First-principles data

Compound  Symmetry  Case  Functional  Result
GeBiSe  C2/m  -  r²SCAN+D3(BJ)  cell parameter a 11.69 Å; lattice parameter b 4.290 Å; lattice parameter c 7.097 Å; crystal density 6.732 g/cm3; mean NN distance 2.521 Å; lattice parameter β (conventional cell) 90.14 degrees
YAsTe  Pnma  -  r2SCAN  cell parameter a 18.40 Å; lattice parameter b 4.052 Å; lattice parameter c 4.129 Å; crystal density 6.286 g/cm3; mean NN distance 2.897 Å; average nearest-neighbor distance around Y (CN = 9) 3.144 Å
VSe2H  -  atomically thin sheet, bilayer, parallel stacking, Se over Se  HSE06+D3  cell parameter a 3.206 Å; thickness d from the bottommost to the topmost atom 10.49 Å; distance between the centres of the two layers 7.157 Å
Zr2V3W  R-3m  -  r2SCAN  cell parameter a 5.339 Å; lattice parameter c 12.38 Å; crystal density 8.466 g/cm3; mean NN distance 2.716 Å; average nearest-neighbor distance around V (CN = 6) 2.638 Å
TiZnMg2  P4/mmm  -  PBEsol  cell parameter a 4.039 Å; lattice parameter c 4.303 Å; crystal density 3.829 g/cm3; mean NN distance 2.856 Å; average nearest-neighbor distance around Zn (CN = 12) 2.919 Å
PbAt2  -  atomically thin sheet, bilayer, 180° twist, At on top of Pb  r²SCAN+rVV10  cell parameter a 4.607 Å; mean NN distance 3.313 Å; thickness d from the bottommost to the topmost atom 11.23 Å; distance between the centres of the two layers 7.285 Å
BaAg2Sb2  I4/mmm  -  r2SCAN  cell parameter a 4.826 Å; lattice parameter c 11.92 Å; crystal density 7.137 g/cm3; mean NN distance 3.020 Å; average nearest-neighbor distance around Sb (CN = 5) 2.865 Å
ordered GeSe0.5Te0.5  -  atomically thin sheet, 180°-twisted bilayer with Se directly above non-interfacial Ge  rev-vdW-DF2  cell parameter a 3.936 Å; mean NN distance 2.691 Å; thickness d from the bottommost to the topmost atom 13.21 Å; distance between the centres of the two layers 7.898 Å